Simulation summary

Formula	Space group	Case	Theory	Remark	E<sub>form</sub> [eV/atom]
Co<sub>2</sub>Fe<sub>5</sub>Pd<sub>3</sub>	P2/m	-	SevenNet-l3i5 (machine-learned potential)	-	-0.11
Co2NiGeSi2	P4/mmm	-	MACE-MPA-0 (machine-learned potential)	-	-0.27
Sc<sub>5</sub>Bi<sub>4</sub>Se	Immm	-	GAM	-	-0.29
Ta<sub>3</sub>Nb	Cmcm	-	MS-B86bl	doubtful: it includes the strain energy of another functional's geometry	0.00
CaAs	P6<sub>3</sub>/mmc	initial structure: wurtzite	r2SCAN	-	-0.74
In<sub>3</sub>AlN<sub>2</sub>As<sub>2</sub>	P3m1	-	r2SCAN	-	-0.06
Ba3As2P	P-62m	-	r2SCAN	-	-1.28
Cs<sub>2</sub>N<sub>3</sub>Br	P4/mbm	-	PBEsol	-	-0.81
Pb<sub>3</sub>SnSe<sub>2</sub>Te<sub>2</sub>	P4mm	-	r2SCAN	-	-0.50
Cu<sub>2</sub>ZnGaTe<sub>4</sub>	Aem2	-	PBEsol	-	-0.21
Li3Ge	Fm-3m	-	HSE06	doubtful: it includes the strain energy of another functional's geometry	-0.32
NiCoAl<sub>4</sub>	P3m1	-	r2SCAN	-	-0.22
Hg<sub>2</sub>Zn<sub>2</sub>S<sub>3</sub>Te	Cm	-	LDA	doubtful: it includes the strain energy of another functional's geometry	-0.46
Hf5TiC4N2	C2/m	-	PBEsol	-	-1.36
Mn<sub>2</sub>Au<sub>4</sub>Ni<sub>3</sub>	C2/m	-	PET-OMat-S (machine-learned potential)	-	-0.05
SrPbHgO<sub>2</sub>Cl<sub>2</sub>	Cm	-	MACE-MPA-0 (machine-learned potential)	-	-1.67